When a neutral Hg-on-Al antisite defect in mercury aluminum selenide HgAl2Se4 in I41/amd (28-atom cell) is calculated with PBE, the average outward movement of the atoms coordinating the defect site is 0.186 angstrom and the maximum atomic displacement in the host lattice is 0.225 angstrom.
When the (100) surface of Ga5NP3As in Imm2 (7.5 Å film) is calculated with r2SCAN, the mean nearest-neighbor separation is 2.220 angstrom, the slab thickness between the outermost nuclei is 6.850 angstrom and the minimum atomic pair distance r_min is 1.915 angstrom.
When CsBrF6 (11-20) in R-3 (4.0 Å film) is calculated with PBE, the ionisation energy is 8.09 eV.
We ran PBE on substitutional Se on the Cl site in cesium silver yttrium chloride Cs2AgYCl6 in I4/mmm (1 in 18) and found that its net spin magnetization integrated over the cell is 1 μ_B and its max. atomic spin moment ms is 0.835 μ_B.
We ran PBE on Ge3Sn in P3m1 and found that its unit cell dimension a is 4.205 angstrom and its c lattice constant is 14.04 angstrom.
When a 2D form of BiSbTe3 in R-3m (2 layers) is calculated with PBE+D3(BJ), the electron affinity (EA) is 4.33 eV.
We ran PBEsol on the yttrium scandium aluminum oxide Y2ScAlO6 in R3 and found that its C33 is 171.0 GPa, its C44 is 88.77 GPa, its Poisson's ratio νH in the Hill approximation is 0.268, its longitudinal sound speed in the polycrystalline material is 7.279 km/s, its polycrystalline transverse sound velocity is 4.100 km/s and its Debye temperature from elastic constants is 603.0 K.
When substitutional S on the F site in calcium fluoride CaF2 in Fm-3m (1 in 32) is calculated with PBEsol, the energy of substitution is 7.22 eV.